Calculated properties

Q: What does OFR2 give for a Si_In center in Ni3Sn-type InTi₃ (1/6 substitution)?
A: The electronic density of states near the Fermi level (within about 0.4 eV) is 1.097 states/eV per atom.

Task: estimate the PBEsol result for a Zr_Sc center in Rh₅Sc₂B₂Ge in P4/mbm (1/8 substitution).
Answer: electronic density of states near the Fermi level (within about 0.4 eV) 0.276 states/eV per atom

Task: estimate the MS-PBEl result for an Au_Ir center in IrCr₅ in P4/mmm (1/4 substitution) (remark: doubtful).
Answer: electronic density of states near the Fermi level (within about 0.4 eV) 0.576 states/eV per atom, electron spin polarization in an energy window around E_F 58.93 %, net spin magnetisation per cell 13.45 μB and largest local magnetic moment (spin contribution) 2.706 μB

Q: What does LDA give for Mo substituting for Cr in V2CrS6 in P-1 (1 in 4)?
A: The electronic density of states near the Fermi level (within about 0.4 eV) is 0.518 states/eV per atom, the electron spin polarization in an energy window around E_F is -7.30 %, the net spin magnetisation per cell is 5.055 μB and the largest local magnetic moment (spin contribution) is 2.164 μB.

Task: estimate the PBEsol result for Nb₂Ti₂CN₃ in C2/m.
Answer: electronic density of states near the Fermi level (within about 0.4 eV) 0.365 states/eV per atom

Q: What does PBEsol give for Cu₂AuRh in P4/mmm?
A: The electronic density of states near the Fermi level (within about 0.4 eV) is 0.938 states/eV per atom.

Task: estimate the LDA result for a neutral v_Ba center (next to 4 Cu and 8 Sn) in Sn₃CuBa₂ in Fmmm (cell size N_atoms = 24).
Answer: electronic density of states near the Fermi level (within about 0.4 eV) 0.487 states/eV per atom

Q: What does PBEsol give for a neutral Pt_Mo center in Pt₃Mo in P4/mmm (cell size N_atoms = 36)?
A: The electronic density of states near the Fermi level (within about 0.4 eV) is 0.834 states/eV per atom.

Task: estimate the HSE06 result for a Lu_La center in Cu₂La₂O₅ in Pbam (1/8 substitution).
Answer: electronic density of states near the Fermi level (within about 0.4 eV) 0.193 states/eV per atom

Task: estimate the r2SCAN result for a neutral Ca vacancy in Ca2Pt4CuGe3 in P-4m2 (30-atom cell).
Answer: electronic density of states near the Fermi level (within about 0.4 eV) 0.464 states/eV per atom

Q: What does r²SCAN-L give for a Ga_Al center (site 2 of 3) in Al₄Pd₃PtLa₂ in P-4m2 (1/16 substitution)?
A: The electronic density of states near the Fermi level (within about 0.4 eV) is 0.719 states/eV per atom.

Task: estimate the rVV10 result for a neutral v_Mo center (next to 3 Se and 3 Te) in MoTaSe₂Te₂ in P3m1 (cell size N_atoms = 36).
Answer: electronic density of states near the Fermi level (within about 0.4 eV) 0.701 states/eV per atom and electron spin polarization in an energy window around E_F -0.60 %